First-principles data

| formula | space group | system | theory | mean electron mass [electron masses] |
|---|---|---|---|---|
| GeBiTe3 | P-31m | sheet, 1 layer | r2SCAN+D3(BJ) | 0.13 |